Calculated properties

Compound	Case	Theory	Remark	Static electronic polarizability (α$_{xx}$ + α$_{yy}$ + α$_{zz}$)/3 [Å^3]
gaseous TaO2	name: tantalum dioxide	ωB97M-V without VV10//ωB97X-D3(BJ)	not checked against measurements	9.81
gaseous MoCl2(OH)	name: dichloro(hydroxo)molybdenum	ωB97M-V without VV10//ωB97X-D3(BJ)	not checked against measurements	10.8
gaseous MnBr(CO)3	name: bromotricarbonylmanganese	ωB97M-V without VV10//ωB97X-D3(BJ)	not checked against measurements	14.4
gaseous CCl2I	name: dichloroiodomethyl radical	ωB97M-V without VV10//ωB97X-D3(BJ)	not checked against measurements	11.3
gaseous In(NH2)2	name: diamidoindium	ωB97M-V without VV10//ωB97X-D3(BJ)	not checked against measurements	10.0
gaseous ZrCpMe2	name: (cyclopentadienyl)dimethylzirconium	ωB97M-V without VV10//ωB97X-D3(BJ)	not checked against measurements	19.0
gaseous AlCl2(NH2)	name: amidodichloroaluminium	ωB97M-V without VV10//ωB97X-D3(BJ)	not checked against measurements	8.88
gaseous SiMe3(NMe2)	name: (dimethylamino)trimethylsilane (DMATMS)	ωB97M-V without VV10//ωB97X-D3(BJ)	not checked against measurements	14.6
gaseous MgCl(OtBu)	name: (tert-butoxo)chloromagnesium	ωB97M-V without VV10//ωB97X-D3(BJ)	not checked against measurements	13.4
gaseous SbOCl	name: chlorooxoantimony	ωB97M-V without VV10//ωB97X-D3(BJ)	not checked against measurements	8.25
gaseous NbMe4	name: tetramethylniobium	ωB97M-V without VV10//ωB97X-D3(BJ)	not checked against measurements	15.4
gaseous CoOBr2	name: dibromooxocobalt	ωB97M-V without VV10//ωB97X-D3(BJ)	not checked against measurements	12.9
gaseous HfMe	name: methylhafnium	ωB97M-V without VV10//ωB97X-D3(BJ)	not checked against measurements	15.6
gaseous Mo(CO)3	name: tricarbonylmolybdenum	ωB97M-V without VV10//ωB97X-D3(BJ)	not checked against measurements	12.7
gaseous TiOF2	name: difluorooxotitanium	ωB97M-V without VV10//ωB97X-D3(BJ)	not checked against measurements	4.68
gaseous Si(OMe)3(O2CH)	name: (formato)trimethoxysilane	ωB97M-V without VV10//ωB97X-D3(BJ)	not checked against measurements	13.1